Calculated properties

When B at an interstitial site in cubic diamond (carbon) (neutral, 1 unpaired electron, 1e20 defects/cm³, 300 K, relaxation-time approximation) is calculated with HSE06 (partly with r²SCAN force constants) + T-matrix and Boltzmann transport (remark: the same calculation in r2SCAN missed its lab check; leaves out scattering by the defect's spin or reorientation; from a small supercell, whose images affect the defect strongly), the phonon frequency at 50% cumulative lattice thermal conductivity is 4.9 THz and the phonon mean free path at 50% cumulative thermal conductivity is 2400 nm.